First-principles data

When Tl3Nd3NpS8 (thallium neodymium neptunium sulfide) (R-3m) is calculated with r2SCAN+rVV10 shifted to the HSE06 gap, the n_o(589 nm) is 2.65 and the refractive index n_c at 589 nm is 2.59. We ran r2SCAN+rVV10 shifted to the HSE06 gap on RbBi2Cl7 (rubidium bismuth chloride) (Cmmm) and found that its refractive index at 589 nm for light polarized along a is 2.13, its RI at 589 nm (along b) is 2.20 and its refractive index n_c at 589 nm is 2.30. We ran r2SCAN+rVV10 shifted to the HSE06 gap on NbTeI3 (P2/c) and found that its RI at 589 nm (along b) is 3.01, its principal refractive index at 589 nm (35° from a) is 3.49 and its refractive index at 589 nm at 44° to the c axis is 3.62. We ran r2SCAN+U shifted to the HSE06 gap on Na3CeY2O6 (sodium cerium yttrium oxide) (C2/m) and found that its refractive index at 589 nm normal to the ab plane is 1.77, its refractive index at 589 nm for light polarized along a is 1.88 and its RI at 589 nm (along b) is 1.88. We ran r2SCAN+U+rVV10 shifted to the HSE06 gap on MnHCl4 (C2/c) and found that its RI at 589 nm (along b) is 1.73, its principal refractive index at 589 nm (20° from a) is 1.88 and its refractive index at 589 nm at 25° to the c axis is 2.34. When CoGaTeO6 (P42nm) is calculated with r2SCAN+U shifted to the HSE06 gap, the n_o(589 nm) is 2.15 and the refractive index n_c at 589 nm is 2.31. We ran r2SCAN shifted to the HSE06 gap on Cd2ScPaO6 (R3) and found that its n_o(589 nm) is 2.13 and its refractive index n_c at 589 nm is 2.10. When LuBiO4 (lutetium bismuth oxide) (I41/a) is calculated with r2SCAN shifted to the HSE06 gap, the n_o(589 nm) is 2.62 and the refractive index n_c at 589 nm is 2.45. When ordered K0.5Na1.5CuAs (Pm) is calculated with r2SCAN shifted to the HSE06 gap, the principal refractive index at 589 nm (38° from a) is 2.76, the refractive index at 589 nm at 51° to the c axis is 3.38 and the RI at 589 nm (along b) is 5.36. We ran r2SCAN shifted to the HSE06 gap on primitive-mixed CuAu copper zinc tin sulfide and found that its n_o(589 nm) is 2.88 and its refractive index n_c at 589 nm is 3.19. Measurements on Cu2ZnSnS4 (I-4) find a refractive index of 2.694 (at 1549.8 nm, 300 K, spectroscopic ellipsometry) and a refractive index of 2.812 (at 619.9 nm, 300 K, spectroscopic ellipsometry). We ran r2SCAN+rVV10 shifted to the HSE06 gap on ordered Cs1.5Li0.5PuS3 (C2/m) and found that its n(589 nm) nearly ⊥ ab is 2.31, its refractive index at 589 nm in a direction 32° from the b axis is 2.71 and its principal refractive index at 589 nm (32° from a) is 3.00. We ran r2SCAN+U shifted to the HSE06 gap on Ga2UCl6 (gallium uranium chloride) (P21/c) and found that its RI at 589 nm (along b) is 1.88, its n(589 nm) nearly ⊥ ab is 1.90 and its principal refractive index at 589 nm (5° from a) is 1.92.